First-principles data

polar orthorhombic (Pca21) Hf0.5Zr0.5O2 with Cr on 12.5% of the cation sites and compensating vacancies on 3.12% of the O sites, stress-free, one quasi-random Hf14Zr14Cr4O62 cell by LDA (remark: not checked against measurements) → computed band gap (counting any defect levels) 0.91 eV
Hf₀.₅Zr₀.₅O₂ (polar orthorhombic Pca2₁) doped with Gd on 12.5% of the cation sublattice and charge-balanced by vacancies on 3.12% of O sites, (001) thin film under -2% biaxial strain, one quasirandom Hf₁₄Zr₁₄Gd₄O₆₂ supercell by HSE06 on r2SCAN+rVV10 geometries (remark: not checked against measurements; 4f levels left out) → computed band gap (counting any defect levels) 5.36 eV